First-principles data

cubic CaAgCu₄ (F4̄3m, cubic) by r2SCAN → electron-phonon coupling parameter 0.271, electron mean free path at room temperature 13.15 nm
orthorhombic Ag₃Al₅ (Cmm2, orthorhombic) by r2SCAN → electron-phonon coupling parameter 0.432, electron mean free path at room temperature 11.71 nm
monoclinic CuAl₃ (C2/m, monoclinic) by r2SCAN → electron-phonon coupling parameter 0.388, electron mean free path at room temperature 15.79 nm
orthorhombic ZrTiAu (Imma, orthorhombic) by PBEsol (remark: doubtful) → electron-phonon coupling parameter 1.033, electron mean free path at room temperature 1.156 nm